{"compound": "Mn2NbAl", "space_group": "Fm-3m", "system": "(111) surface, ending in Mn over Al and, on the other side, ending in Nb over Mn", "method": "r2SCAN meta-GGA", "average surface energy [J/m²]": 2.17, "average tensile surface stress (τ11 + τ22)/2 [N/m]": 1.6}